compound	space group	case	theory	remark	smallest-magnitude principal value of the ¹⁷⁷Hf hyperfine tensor [MHz]	¹⁷⁷Hf HFC principal value A_ii (second largest in magnitude) [MHz]	principal component of A(¹⁷⁷Hf) with the largest absolute value [MHz]
monoclinic HfO2	P21/c	Ca on Hf's site next to Sn on Hf's site, charge -1, spin 1/2, about C1 symmetry, nucleus: Hf with 7 O at 2.03 to 2.28 Å, 3.84 Å from the atom with the most spin	HSE06	this charge is never the stable one; the isotropic part lacks core polarization	0.37	-4.77	-5.08